| formula | space group | case | method | effective mass of electrons [mₑ] |
|---|---|---|---|---|
| NaHSe | P2$_{1}$/m | +0.75% [001]/[010] shear strain | hybrid DFT (HSE06) | 0.28 |
| Li$_{2}$Ti$_{7}$Nb$_{6}$O$_{30}$ | P3 | [1$\bar{1}$00] axis strained uniaxially by -3% | hybrid DFT (HSE06) | 2.68 |